Simulation summary

Compound, Symmetry, Case, Method, Remark, Result
HfO2, Pca21, "C on O's site, charge +3, spin 1/2, on the O site with 4 Hf at a mean 2.18 Å, about C1 symmetry, nucleus: Hf with 6 O at 2.02 to 2.32 Å and 1 C at 2.25 Å, 2.25 Å from the atom with the most spin", HSE, the electron may be partly the host's own; the isotropic part lacks core polarization, isotropic component of the ¹⁷⁷Hf hyperfine tensor 53.1 MHz; dipolar ¹⁷⁷Hf hyperfine coupling constant T (A∥ = a_iso + 2T) 11.0 MHz
gas-phase ligand exchange Cu(Me-amd) + AlH3 → CuH + AlH2(Me-amd), -, "Me-amd: N,N'-dimethylacetamidinate", CCSD(T)//ωB97X-D3(BJ), "not checked against measurements; its basis overbinds saddles with such heavy atoms, so the barrier is probably too low", relative enthalpy ΔH of the singlet TS in step 2 of 2 at 298 K (separated reactants as zero) -233.2 kJ/mol
pristine Ta(110), -, "ordered monolayer of the phosphonic acid C4H11O3P (R-PO(OH)2 → RPO3H* + ½ H2, R = butyl), 4.35 × 10¹⁴ molecules/cm², 1 per cell", r2SCAN+rVV10 on rev-vdW-DF2 geometries, this kind of calculation missed its lab check; such changes were mostly too negative, coating-induced work function change -2.70 eV
gas-phase reaction MoF5(hmds) → MoF5 + hmds, -, hmds: bis(trimethylsilyl)amido, ωB97M-V//PBE0-D3(BJ), "not checked against measurements; unsure, as CCSD(T) disagrees", bond dissociation enthalpy (BDE) at 298 K 226.1 kJ/mol; Gibbs free energy of reaction at 298 K and 1 bar 154 kJ/mol; Gibbs free energy of reaction at 500 K and 1 bar 106 kJ/mol; Gibbs free energy of reaction at 700 K and 1 bar 59 kJ/mol